{"compound": "CaTi2O4", "space_group": "I41/a", "method": "r²SCAN+U", "largest atomic moment [μB]": 0.68, "magnetisation [T]": 0.00, "lead of parallel spins over the best other order [meV per magnetic atom]": -18.6}